| crystal | space group | theory | remark | lattice parameter a [Å] | c-axis lattice parameter [Å] | mean nearest-neighbour (NN) spacing [Å] | smallest first-neighbour distance of chlorine [Å] |
|---|---|---|---|---|---|---|---|
| InHCl | I4/mmm | DFT-HSE06 | doubtful: two programs disagree under PBEsol | 4.447 | 18.63 | 2.119 | 2.806 |